DFT results

CoAg (R3̄m, rhombohedral)
functional: PBEsol+SOC
density of states N(E) averaged over approximately E_F ± 0.2 eV: 1.145 states/eV per atom
largest single-site spin moment (m_max): 1.757 Bohr magnetons
largest orbital moment magnitude on any atom: 0.094 Bohr magnetons

Ba₃Sc₄O₉ (R3̄, rhombohedral)
functional: MACE-MPA-0 (machine-learned potential)
mean atomic volume: 15 Å³/atom

C₆H₁₀S₂ (P2₁/c, monoclinic), (001)-plane biaxial strain: +0.75%
functional: HSE06+D3
a-axis length: 5.294 Å
cell length b: 13.95 Å
lattice constant c: 11.44 Å
mass per unit volume: 1.237 g/cm3
mean NN distance: 1.169 Å
shortest bond length from C to its first coordination sphere: 1.082 Å

Ba₂Ag₂Te₂Se (C2/m, monoclinic)
functional: GGA-PBEsol
harmonic mean of the directional hole effective masses: 0.339 m_e

SrIrPdO₆ (P312, trigonal)
functional: N12
largest single-site spin moment (m_max): 1.295 Bohr magnetons

Sr₃Pd₃Ga₂Sn (Ima2, orthorhombic)
functional: SevenNet-l3i5 (machine-learned potential)
configurational energy (Amm2 ordering taken as zero): -1.989 meV/atom

RbInAsH (P6₃mc, hexagonal)
functional: r²SCAN
conduction-band effective mass: 0.09 m_e

Pb5MgSe3S3 (P4/mmm)
functional: r²SCAN
lowest q = 0 optical phonon frequency ν_opt (minus sign if imaginary): -64.80 cm^-1